DFT results

Q: What does optB88-vdW//r2SCAN+rVV10 give for the reaction InCp → In* + C5H5* (InCp = (cyclopentadienyl)indium) at a full inhibitor layer of butanethiol (bound by BuSH → C4H9S* + ½ H2; 5.9 per nm²) on bare molybdenum(110) (1.54 nm² cell) (remark: not checked against measurements; a higher saddle may lie on the way; from a constrained structure, not a true saddle; other bonds change too; the inhibitors move aside, over an unknown barrier; the top may be a constrained point on the way into the layer)?
A: The saddle-point energy relative to the isolated reactants is 2.25 eV and the TS energy on the inhibited surface relative to that on the uninhibited surface, each at its best site is 4.47 eV.

Q: What does transition-state theory on r2SCAN+rVV10 give for the reaction Ru(tmm)(CO)3 → Ru(tmm)(CO)2* + CO* (Ru(tmm)(CO)3 = tricarbonyl(trimethylenemethane)ruthenium) at a full inhibitor layer of 2,2,6,6-tetramethyl-3,5-heptanedione (enol) (bound by Hthd → C11H19O2* + ½ H2; 1.3 per nm²), less one molecule per cell, on bare copper(111) (1.48 nm² cell, gas at 10 Pa) (remark: not checked against measurements; an unconfirmed saddle; the inhibitors move aside, over an unknown barrier; with estimated vibrations)?
A: The base-10 logarithm of the reverse rate coefficient in s⁻¹ at 250 °C is 3.4.

Task: estimate the transition-state theory on HSE06-D3(BJ)//r2SCAN+rVV10 result for HfCl4 adsorbed on a full inhibitor layer of (3-aminopropyl)triethoxysilane (bound by APTES → SiC9H22NO3* + H*; 1.7 per nm²) on a-Si$_3$N$_4$ slab terminated by NH$_2$ (4.3 nm⁻²) and NH (4.3 nm⁻²) (1.16 nm² cell, gas at 10 Pa) (remark: not checked against measurements; one patch of a glass that a learned potential made; the reference layer relaxed to a lower form; the slab has a lower form; with estimated vibrations).
Answer: log10(θ) at adsorption-desorption equilibrium for the intact molecule, 250 °C, reactions ignored 0.0

Q: What does r2SCAN+rVV10 give for the reaction MoOF3* + H2 → MoHOF2* + HF on hydroxylated monoclinic ZrO2(-111), with 4.5 bridging OH per nm², carrying the product of O-H* + MoOF4 → O-MoOF3* + HF (1.33 nm² cell) (remark: the saddle may be that of another motion)?
A: The ΔE$_{ZPE}$ of the transition state with respect to the isolated reactants is 0.18 eV.

Q: What does r2SCAN+rVV10 give for a full inhibitor layer of p-toluidine (bound by toluidine → C7H8N* + ½ H2) on clean (100) surface of TiN (1.78 nm² cell, 5.6 molecules per nm²)?
A: The mean d(N-Ti) of the bonds to the surface is 1.96 Å, the mean net Bader charge of the largest adsorbed fragment per molecule is -0.50 e and the change in the surface-normal dipole moment per cell compared with the uninhibited surface, positive if its positive end is on the vacuum side is -0.79 e Å.

Q: What does rev-vdW-DF2//r2SCAN+rVV10 give for tricarbonyl(trimethylenemethane)ruthenium adsorbed on a full inhibitor layer of (dimethylamino)dimethyl(3,3,3-trifluoropropyl)silane (bound by SiMe2(C2H4CF3)(NMe2) + H* → SiC5H10F3* + C2H7N; 2.1 per nm²) on amorphous SiO2 with 4.1 OH per nm² (1.45 nm² cell) (remark: not checked against measurements; one patch of a glass that a learned potential made; the slab has a lower form)?
A: The adsorption energy for molecular (undissociated) adsorption, negative if favourable is -0.54 eV.

Task: estimate the transition-state theory on r2SCAN+rVV10 result for the reaction Ge-H* + MoO2Cl2 → Ge-(MoO2Cl2·H)* on Si0.5Ge0.5(100), with OH on each dimer's Si and H on its Ge, on alternate sides of the row (1.22 nm² cell, gas at 10 Pa) (remark: this method missed its lab check on sticking probabilities; a lower, reacted state exists; one random arrangement of the alloy; the product can fall back, so it assumes a further step that takes 1 s; with estimated vibrations).
Answer: log10 of net reaction events per site per second at 150 °C, disregarding competing reactions -5.0, log10 of net reaction events per site per second at 250 °C, disregarding competing reactions -6.8, log10 of net reaction events per site per second at 350 °C, disregarding competing reactions -7.9 and log10 of net reaction events per site per second at 450 °C, disregarding competing reactions -8.8

Q: What does transition-state theory on rev-vdW-DF2//r2SCAN+rVV10 give for the reaction Mo(NMe2)4 → Mo(NMe2)3* + NMe2* (Mo(NMe2)4 = tetrakis(dimethylamido)molybdenum) at a full inhibitor layer of butanethiol (bound by BuSH → C4H9S* + ½ H2; 6.1 per nm²) on bare tungsten(110) (1.48 nm² cell, gas at 10 Pa) (remark: not checked against measurements; a surface atom is drawn up, over an unknown barrier; from a constrained structure, not a true saddle; with estimated vibrations)?
A: The log10 of the rate constant from the adsorbed state in s⁻¹ at 250 °C is -78.8.

Task: estimate the transition-state theory on rev-vdW-DF2//r2SCAN+rVV10 result for HfCl4 adsorbed on a full inhibitor layer of butylphosphonic acid (bound by BuPO3H2 → PC4H10O3* + ½ H2; 5.2 per nm²), less one molecule per cell, on bare cubic TaN(100), distorted (1.54 nm² cell) (remark: not checked against measurements; its electronic state is in doubt; the adsorbed precursor has a lower state, perhaps behind a barrier; the ideal slab's distortion is peculiar to this cell; the reference layer relaxed to a lower form; with estimated vibrations).
Answer: Arrhenius parameter E$_a$ of molecular desorption at 250 °C 0.36 eV, log10 k$_{des}$ (k$_{des}$ in s⁻¹) for desorption of the intact molecule at 150 °C 12.1 and log10 k$_{des}$ (k$_{des}$ in s⁻¹) for desorption of the intact molecule at 250 °C 13.0

Q: What does r2SCAN+rVV10 give for the reaction Ge-H* + MoOCl4 → Ge-MoOCl3* + HCl on Ge(100)-(2×1) with two H per dimer, one on each dimer atom (1.28 nm² cell) (remark: this method missed its lab check on barriers; the path was followed in a higher electronic state)?
A: The saddle-point energy relative to the isolated reactants is 0.02 eV.

Task: estimate the transition-state theory on ωB97M-V//r2SCAN+rVV10 result for the reaction O-[C6H12BO2]* + HfCl4 → O-HfCl3* + [C6H12BO2]Cl at a full inhibitor layer of pinacolborane (bound by HBpin + H* → BC6H12O2* + H2; 3.3 per nm²) on amorphous HfO$_2$ with 6.7 OH per 100 Å² of surface (1.19 nm² cell, gas at 10 Pa) (remark: not checked against measurements; a surface atom is drawn up, over an unknown barrier; an unconfirmed saddle; includes a rearrangement of the surface; one patch of a glass that a learned potential made; other bonds change too; the top may be a constrained point on the way into the layer; with estimated vibrations).
Answer: E$_a$(from adsorbed state, 250 °C) in the Arrhenius rate law 1.39 eV, log10 of the rate constant from the adsorbed state in s⁻¹ at 250 °C -2.0, base-10 logarithm of the reverse rate coefficient in s⁻¹ at 250 °C 4.0 and log10 γ (γ = reaction probability per collision) at 250 °C -14.8

Task: estimate the r2SCAN+rVV10 result for the reaction [C4H11O3Si]H* + Hf(NMe2)4 → [C4H11O3Si]Hf(NMe2)3* + HNMe2 (Hf(NMe2)4 = tetrakis(dimethylamido)hafnium) at a full inhibitor layer of butyltrihydroxysilane (bound by Si(nBu)(OH)3 → SiC4H11O3* + ½ H2; 5.1 per nm²) on bare ruthenium(0001) (1.57 nm² cell) (remark: not checked against measurements; an unconfirmed saddle).
Answer: saddle-point energy relative to the isolated reactants 0.94 eV and activation barrier from the adsorbed state 1.62 eV

Task: estimate the transition-state theory on optB88-vdW//r2SCAN+rVV10 result for the reaction HfCl4 → HfCl3* + Cl* at a full inhibitor layer of butanethiol (bound by BuSH + OH* → C4H9S* + H2O; 5.5 per nm²) on wurtzite ZnO(0001) surface hydroxylated with 5.6 OH/nm² at bridging sites (1.44 nm² cell, gas at 10 Pa) (remark: not checked against measurements; a higher saddle may lie on the way; an unconfirmed saddle; in the adsorbed product the ligand only bridges to the surface; other bonds change too; the polar slab has an unscreened field; the product can fall back, so it assumes a further step that takes 1 s; with estimated vibrations).
Answer: log10 of net reaction events per site per second at 150 °C, disregarding competing reactions -35.7, log10 of net reaction events per site per second at 250 °C, disregarding competing reactions -31.5 and log10 of net reaction events per site per second at 350 °C, disregarding competing reactions -28.6

Task: estimate the r2SCAN+rVV10 result for the reaction Mo(NtBu)2(NMe2)2 → C12H29MoN4* + H* (by C-H scission; Mo(NtBu)2(NMe2)2 = bis(tert-butylimido)bis(dimethylamido)molybdenum) on bare cobalt(0001) (1.47 nm² cell) (remark: this method missed its lab check on barriers).
Answer: activation barrier from the adsorbed state 0.69 eV and saddle-point energy relative to the isolated reactants -2.15 eV

Task: estimate the r2SCAN+rVV10 result for H2 adsorbed on a full inhibitor layer of bis(dimethylamino)dimethylsilane (bound by SiMe2(NMe2)2 + H* → SiC4H12N* + C2H7N; 2.8 per nm²) on wurtzite CoO(0001) with 5.7 bridging OH per nm² (a model of cobalt's native oxide) (1.40 nm² cell).
Answer: adsorption-induced change in cell dipole moment, positive with the positive end outward 0.00 e Å, ZPVE contribution to the adsorption energy 0.03 eV and adsorption entropy ΔS$_{ads}$ at 250 °C and 1 bar, harmonic approximation -50 J/(mol K)

Q: What does transition-state theory on optB88-vdW//r2SCAN+rVV10 give for the reaction [C4H9S]* + HfCl4 → Cl* + [C4H9S]HfCl3 at a full inhibitor layer of butanethiol (bound by BuSH + OH* → C4H9S* + H2O; 3.8 per nm²) on native-oxide model for ruthenium consisting of a disordered RuO$_2$ layer on Ru(0001) with 3.8 OH per square nanometre (1.57 nm² cell, gas at 10 Pa) (remark: not checked against measurements; from a constrained structure, not a true saddle; its electronic state is in doubt; one patch of a glass that a learned potential made; with estimated vibrations)?
A: The E$_a$(from adsorbed state, 250 °C) in the Arrhenius rate law is 1.22 eV, the log10 of the rate constant from the adsorbed state in s⁻¹ at 250 °C is 1.4 and the log10 γ (γ = reaction probability per collision) at 250 °C is -12.0.

Task: estimate the transition-state theory on optB88-vdW//r2SCAN+rVV10 result for the reaction O-H* + InCp → O-In* + CpH (InCp = (cyclopentadienyl)indium) at a full inhibitor layer of (dimethylamino)trimethylsilane (bound by SiMe3(NMe2) + H* → SiC3H9* + C2H7N; 2.7 per nm²), less one molecule per cell, on amorphous Al$_2$O$_3$ with 7.2 OH per 100 Å² of surface (1.11 nm² cell, gas at 10 Pa) (remark: not checked against measurements; one patch of a glass that a learned potential made; the slab has a lower form; with estimated vibrations).
Answer: E$_a$(from adsorbed state, 250 °C) in the Arrhenius rate law 0.60 eV, log10 of the rate constant from the adsorbed state in s⁻¹ at 250 °C 6.6, base-10 logarithm of the reverse rate coefficient in s⁻¹ at 250 °C 2.6, Arrhenius activation energy for desorption of the gaseous product at 250 °C 0.61 eV, log10 of the rate coefficient for desorption of the gaseous product in s⁻¹ at 250 °C 10.4 and log10 γ (γ = reaction probability per collision) at 250 °C -0.7

Task: estimate the rev-vdW-DF2//r2SCAN+rVV10 result for the reaction [C4H9S]* + HfCl4 → Cl* + [C4H9S]HfCl3 at a full inhibitor layer of butanethiol (bound by BuSH → C4H9S* + ½ H2; 5.7 per nm²) on bare Ir(111) (1.59 nm² cell) (remark: not checked against measurements; the top may be a constrained point on the way into the layer).
Answer: saddle-point energy relative to the isolated reactants 2.80 eV

Task: estimate the transition-state theory on ωB97M-V//r2SCAN+rVV10 result for the reaction O-H* + Hf(NMe2)4 → O-Hf(NMe2)3* + HNMe2 (Hf(NMe2)4 = tetrakis(dimethylamido)hafnium) at a full inhibitor layer of (dimethylamino)trimethylsilane (bound by SiMe3(NMe2) + H* → SiC3H9* + C2H7N; 2.5 per nm²) on a-Si$_2$N$_2$O with mixed termination (1.7 NH$_2$ + 3.4 OH + 3.4 NH per nm²) (1.18 nm² cell, gas at 10 Pa) (remark: not checked against measurements; from a constrained structure, not a true saddle; its edge-sharing tetrahedra may be unusually reactive; one patch of a glass that a learned potential made; the final products' energy is unknown; the slab has a lower form; with estimated vibrations).
Answer: log10 of net reaction events per site per second at 150 °C, disregarding competing reactions -44.9, log10 of net reaction events per site per second at 250 °C, disregarding competing reactions -38.1 and log10 of net reaction events per site per second at 350 °C, disregarding competing reactions -33.5

Q: What does optB88-vdW//r2SCAN+rVV10 give for the reaction C2H3O2* + H2 → AcOH + H* at a full inhibitor layer of acetic acid (bound by AcOH → C2H3O2* + H*; 3.2 per nm²) on clean C54-TiSi$_2$(001) surface (1.57 nm² cell) (remark: r2SCAN+rVV10 missed its lab check on layers' densities and losses; other bonds change too; the saddle covers only part of the step; the slab has a lower form)?
A: The activation barrier from the adsorbed state is 0.96 eV, the saddle-point energy relative to the isolated reactants is 0.83 eV and the highest barrier measured from an on-path minimum is 0.89 eV.

Q: What does transition-state theory on ωB97M-V//r2SCAN+rVV10 give for the reaction O-H* + Hf(NMe2)4 → O-Hf(NMe2)3* + HNMe2 (Hf(NMe2)4 = tetrakis(dimethylamido)hafnium) at a full inhibitor layer of butanethiol (bound by BuSH + OH* → C4H9S* + H2O; 5.8 per nm²), less one molecule per cell, on hydroxylated hexagonal La2O3(0001), with 10.0 OH per nm² (1.20 nm² cell, gas at 10 Pa) (remark: not checked against measurements; from a constrained structure, not a true saddle; the final products' energy is unknown; the slab has a lower form; the surface has many forms, and lower ones may exist; with estimated vibrations)?
A: The log10 of net reaction events per site per second at 150 °C, disregarding competing reactions is -56.7, the log10 of net reaction events per site per second at 250 °C, disregarding competing reactions is -47.4 and the log10 of net reaction events per site per second at 350 °C, disregarding competing reactions is -41.1.

Q: What does transition-state theory on optB88-vdW//r2SCAN+rVV10 (no better than guessing on published processes) give for the initial uptake of (cyclopentadienyl)trimethoxohafnium with no inhibitor on bare Cu(111) vs. a-Ta$_2$O$_5$ (4.7 OH/nm²) (precursor at 10 Pa) (remark: r2SCAN+rVV10 missed its lab check on sticking probabilities; first steps on ideal surfaces, not a film's selectivity; one patch of a glass that a learned potential made; the limits are for a further step that takes 1 s or no time; the slab has a lower form; this approach missed its lab check on selectivity)?
A: The lower bound on log10 of the ratio of uptake rates, Cu(111) to Ta$_2$O$_5$, at 150 °C is -5.4 and the lower bound on log10 of the ratio of uptake rates, Cu(111) to Ta$_2$O$_5$, at 350 °C is -7.3.

Q: What does transition-state theory on r2SCAN+rVV10 give for the reaction Hf(NMe2)4 → C8H23HfN4* + H* (by C-H scission; Hf(NMe2)4 = tetrakis(dimethylamido)hafnium) at a full inhibitor layer of butanethiol (bound by BuSH → C4H9S* + ½ H2; 6.5 per nm²) on clean (110) surface of NiAl (0.92 nm² cell, gas at 10 Pa) (remark: not checked against measurements; a surface atom is drawn up, over an unknown barrier; crowded by its periodic images; from a constrained structure, not a true saddle; the inhibitors move aside, over an unknown barrier; with estimated vibrations)?
A: The log10 of the frequency factor for reaction of the adsorbed molecule in s⁻¹ at 250 °C is 8.6 and the log10 of the rate constant from the adsorbed state in s⁻¹ at 250 °C is -56.9.

Task: estimate the transition-state theory on rev-vdW-DF2//r2SCAN+rVV10 result for the reaction Mo(CO)3(cht·H)* + H2 → Mo(CO)2(cht·H)(H2)* + CO on amorphous WO3 with 4.1 OH per nm² (a model of tungsten's native oxide), carrying the product of O-H* + Mo(cht)(CO)3 → O-Mo(CO)3(cht·H)* (1.46 nm² cell, gas at 10 Pa) (remark: not checked against measurements; one patch of a glass that a learned potential made; the precursor's own reaction is doubtful; with estimated vibrations).
Answer: log10 of net reaction events per site per second at 150 °C, disregarding competing reactions -12.6, log10 of net reaction events per site per second at 250 °C, disregarding competing reactions -9.3, log10 of net reaction events per site per second at 350 °C, disregarding competing reactions -7.1 and log10 of net reaction events per site per second at 450 °C, disregarding competing reactions -5.5